| compound | functional | shortest nearest-neighbour distance across the interface [Å] | dipole-induced potential shift at the interface [eV] |
|---|---|---|---|
| I41/amd Sn(101) on P21/c Ag2SiS3(10-1) | r2SCAN+rVV10 | 2.74 | -0.128 |
| Ag(111) on MgGeN2(010) | r2SCAN+rVV10 | 2.34 | 0.242 |
| YB4(001) on ScNbO4(010) | r2SCAN+rVV10 | 2.24 | -0.212 |
| LaRu2(110) on La2Zr2O7(110) | r2SCAN+rVV10 | 2.07 | 1.08 |
| MoSi2(001) on Cu2HgSiSe4(010) | r2SCAN+rVV10 | 2.25 | 0.169 |
| Ru(10-10) on Sr2ZnN2(110) | r2SCAN+rVV10 | 2.03 | 2.71 |
| tetragonal MoO2(100) on GaSb(110) | r2SCAN+rVV10 | 1.89 | 0.297 |
| Ta2Si(101) on Sr2SnS4(010) | r2SCAN+rVV10 | 2.22 | 1.12 |